Simulation summary

| compound | space group | case | method | remark | result | experiment |
|---|---|---|---|---|---|---|
| Cu3Nb2 | P4/nmm | - | MS-PBEl | doubtful | power reflection coefficient at 589 nm 56.94 %; refractive index at 589 nm 2.708; k at 589 nm 3.377 | - |
| andalusite (Al2SiO5) | - | at 16 GPa | G0W0+BSE | - | power reflection coefficient at 589 nm 5.987 %; refractive index at 589 nm 1.648; refractive index at 193 nm 1.798; k at 193 nm 0.000 | Al2SiO5 (andalusite, Pnnm) at ambient pressure: refractive index 1.639 |